The reaction Si-H* + Zr(NMe2)4 → Si-Zr(NMe2)3* + HNMe2 (ligand exchange on a hydrogen-ended surface) on Si(100)-2×1 with both atoms of every dimer capped by a single H (1.18 nm² surface cell) was studied in r2SCAN+rVV10, where its new Zr-Si bond length in the product equals 2.82 Å.